Simulation summary

Crystal & Symmetry & System & Functional & Density of states N(E) averaged over approximately E$_F$ ± 0.4 eV [states/eV per atom] \\
\hline
Pd$_6$TeSe$_5$ & #155 & - & PBE & 0.543 \\
Nb2OSi & C2 & - & r²SCAN & 0.402 \\
NbMoN$_2$ & #25 & C substituting for N (C$_{\mathrm{N}}$) (next to 2 Mo and 4 Nb), 25% C-doped & PW91 & 0.254 \\
Zr2CN & P-6m2 & - & PBEsol & 0.266 \\
HfZrCN & #123 & neutral B interstitial (B$_{\mathrm{i}}$), periodic cell with 32 atoms & AM05 & 0.247 \\
W2MoN3 & P-6m2 & neutral Mo vacancy, 24-atom cell & LDA & 0.442 \\
Ta2WMoP4 & Cm & - & r²SCAN & 0.394 \\
δ-AuSn & P63/mmc & Zn substituting for Sn, 1 in 16 & BLYP & 0.342 \\
Nb$_2$CN & #187 & Sb substituting for Nb (Sb$_{\mathrm{Nb}}$), 25% Sb-doped & PBEsol & 0.441 \\
Mo$_2$CuAl$_5$ & #123 & - & PBE & 0.190 \\
WRuN & #129 & C substituting for N (C$_{\mathrm{N}}$), 12.5% C-doped & PBE & 0.642 \\
KCu$_4$As$_2$ & #166 & - & PBE & 0.260 \\
TiNbAl$_6$ & #65 & neutral Nb monovacancy (V$_{\mathrm{Nb}}$), periodic cell with 32 atoms & PBEsol & 0.350 \\
MoB$_4$ (molybdenum tetraboride) & #71 & Cd substituting for B (Cd$_{\mathrm{B}}$), 1 out of 20 & PBEsol & 0.155 \\
CoNiSi4 & P4/mmm & neutral Co vacancy, 24-atom cell & vdW-DF & 0.235 \\
Ca$_2$CuAl$_7$ & #99 & neutral Ca monovacancy (V$_{\mathrm{Ca}}$) (next to 12 Al and 4 Cu), periodic cell with 40 atoms & PBE+D4 & 0.299 \\